First-principles data

formula; symmetry; functional; result
Mg2IrH2; Cmcm; isotropic Eliashberg theory in r2SCAN; superconducting critical temperature Tc (isotropic Migdal–Eliashberg, r2SCAN) 0.0 K
Ti2AsTe2; R-3m; rev-vdW-DF2; enthalpy of formation -0.82 eV per atom
molybdenum mononitride (MoN); P63/mmc; phonons alone in r2SCAN, at 300 K; electronic mean free path ℓ at T = 300 K 4.5 nm
MgZnNF; P4/mmm; DFT (r2SCAN); net magnetic moment μ 0.00 Bohr magnetons per atom